Experimentally, ZnSiP2 (I-42d) has a formation enthalpy of -123.9 kJ/mol. Within r²SCAN0, chalcopyrite-type ZnSiP2 is found to have a heat of formation of -0.4 eV per atom.